Computed values

crystal	case	theory	remark	¹⁷O isotropic hyperfine coupling constant [MHz]	principal ¹⁷O hyperfine coupling constant of smallest magnitude [MHz]	¹⁷O hyperfine coupling A<sub>yy</sub> (intermediate-magnitude principal value) [MHz]	largest-magnitude ¹⁷O A-tensor principal component [MHz]
a-Ga<sub>2</sub>O<sub>3</sub>	O atom (neighbours Ga at 1.86 Å (which has 4 O), Ga at 1.91 Å (4 O), Ga at 2.06 Å (4 O); 5.71 Å from the defect) at an O vacancy holding one H (charge 0; as H on metal; the missing O was bonded to 3 Ga; nearest metals Ga at 1.5 Å, Ga at 2.0 Å, Ga at 3.0 Å, Ga at 3.2 Å and Ga at 3.3 Å)	r2SCAN	not checked against measurements; a learned potential made the glass; this form is never the stable one in HSE06	-189	-175	-176	-214